First-principles data

## orthorhombic Bi$_4$O$_4$Se$_3$ [Amm2, orthorhombic], Mo atom occupying a Bi lattice site ($\mathrm{Mo_{Bi}}$)
r2SCAN, against HSE06's band edges results
defect emission peak energy: 0.29 eV
classical energy barrier to non-radiative capture at the defect: 0.03 eV

## cubic SnS$_2$ [Fd-3m, cubic], P atom occupying a S lattice site ($\mathrm{P_{S}}$)
r2SCAN, against HSE06's band edges results
defect emission peak energy: 0.82 eV
classical energy barrier to non-radiative capture at the defect: 0.43 eV

## rhombohedral Li$_8$TaNb$_7$O$_{24}$ [R3, rhombohedral], Ru atom occupying a Nb lattice site ($\mathrm{Ru_{Nb}}$)
r2SCAN, against HSE06's band edges results
defect emission peak energy: 2.34 eV
classical energy barrier to non-radiative capture at the defect: 1.75 eV

## rhombohedral Li$_2$TaNbO$_6$ [R3, rhombohedral], Pb atom occupying a Ta lattice site ($\mathrm{Pb_{Ta}}$)
r2SCAN, against HSE06's band edges results
defect emission peak energy: 2.89 eV
classical energy barrier to non-radiative capture at the defect: 1.72 eV

## orthorhombic Mg$_3$V$_2$O$_8$ [Cmce, orthorhombic], P atom occupying an O lattice site ($\mathrm{P_{O}}$)
r2SCAN, against HSE06's band edges results
defect emission peak energy: 3.07 eV
classical energy barrier to non-radiative capture at the defect: 2.38 eV

## Te7O6F30 [R-3], Sn on Te's site
r2SCAN+rVV10, against HSE06's band edges results
defect emission peak energy: 0.00 eV
classical energy barrier to non-radiative capture at the defect: 0.02 eV

## cubic ordered Ga$_{0.25}$Al$_{0.75}$P [P-43m, cubic], Li atom occupying a Ga lattice site ($\mathrm{Li_{Ga}}$)
r2SCAN, against HSE06's band edges results
defect emission peak energy: 1.08 eV

## triclinic Ba$_2$V$_2$O$_7$ [P-1, triclinic], As atom occupying an O lattice site ($\mathrm{As_{O}}$)
r2SCAN, against HSE06's band edges results
defect emission peak energy: 2.86 eV
classical energy barrier to non-radiative capture at the defect: 2.59 eV